GdIrGe [Pnma]
functional: r2SCAN
spin polarisation of the current, negative for the minority spin: 0.00 %
lowest plasma frequency of any direction: 2.08 eV
highest plasma frequency of any direction: 2.59 eV
resistivity times mean free path: 32.2 10⁻¹⁶ Ω m²
resistivity times mean free path, along the best axis: 30.2 10⁻¹⁶ Ω m²
resistivity times mean free path, along the worst axis: 34.0 10⁻¹⁶ Ω m²

CaBe2N2 [P-3m1]
functional: r2SCAN
density: 3.14 g/cm³
energy above competing phases: 93 meV/atom
cohesive energy: 5.03 eV/atom